DFT results

Task: estimate the r2SCAN result for Ga2Nb4N [Pbam].
Answer: absolute value of the nuclear quadrupole coupling constant of nitrogen 0.229 MHz and max. NQR freq. (N) 0.185 MHz

Q: What does r2SCAN give for CuNiBaP2 [I-4m2]?
A: The absolute value of the nuclear quadrupole coupling constant of nickel is 4.65 MHz, the max. NQR freq. (Ni) is 2.32 MHz, the EFG V_zz (Cu) is 1.14 ×10²¹ V/m², the η of the EFG at Cu is 0.00, the absolute value of the nuclear quadrupole coupling constant of copper is 6.08 MHz and the max. NQR freq. (Cu) is 3.04 MHz.

Task: estimate the r2SCAN+rVV10 result for Ba2BiInSe5 [Cmc21].
Answer: absolute value of the nuclear quadrupole coupling constant of indium 132 MHz and max. NQR freq. (In) 20.5 MHz

Q: What does r2SCAN+rVV10 give for Ba4SbSe2 [I41/amd]?
A: The absolute value of the nuclear quadrupole coupling constant of antimony is 28.6 MHz, the max. NQR freq. (Sb) is 8.57 MHz, the EFG V_zz (Se) is -3.46 ×10²¹ V/m² and the η of the EFG at Se is 0.00.

Task: estimate the r2SCAN result for Al6PdLa [P4/mmm].
Answer: absolute value of the nuclear quadrupole coupling constant of palladium 53.8 MHz and max. NQR freq. (Pd) 16.1 MHz

Task: estimate the r2SCAN result for InSm2Ge2 [P4/mbm].
Answer: absolute value of the nuclear quadrupole coupling constant of germanium 53.2 MHz and max. NQR freq. (Ge) 8.86 MHz

Q: What does r2SCAN give for Al2AuIr2CrTi2 [P-4m2]?
A: The absolute value of the nuclear quadrupole coupling constant of chromium is 2.25 MHz, the max. NQR freq. (Cr) is 1.12 MHz, the EFG V_zz (Al) is -0.78 ×10²¹ V/m², the η of the EFG at Al is 0.53, the absolute value of the nuclear quadrupole coupling constant of aluminum is 2.75 MHz and the max. NQR freq. (Al) is 0.787 MHz.

Q: What does r2SCAN give for In3Cu2Ca [Cmcm]?
A: The absolute value of the nuclear quadrupole coupling constant of copper is 8.20 MHz and the max. NQR freq. (Cu) is 4.23 MHz.